1. aminated monoclinic HfO2(001), with 3.8 bridging NH2 and 3.8 bridging OH per nm², then modified (added HF: 0.9 per nm²), recoil ejection of Hf(NH3) from the surface, centre-of-mass kick of 19.27 eV on Hf(NH₃) along the outward normal, anchored by 5 Hf-O and 1 Hf-F bonds, Hf 2.72 Å under the highest atom, 1.06 nm² cell, 0 K, one trajectory, fragment defined as the kicked atoms plus attached ligands, excluding any that came off: r2SCAN molecular dynamics (remark: may be off, as the trajectory didn't conserve energy well) kinetic energy of the departing fragment along the normal (at 130.3 fs) 2.43 eV, kinetic energy of the departing fragment along the normal (at 161.8 fs) 2.40 eV, kinetic energy of the departing fragment along the normal (at 196.3 fs) 1.67 eV, kinetic energy of the departing fragment along the normal (at 241.3 fs) 1.16 eV, kinetic energy of the departing fragment along the normal (at 292.3 fs) 1.09 eV, kinetic energy of the departing fragment along the normal (at 347.8 fs) 0.72 eV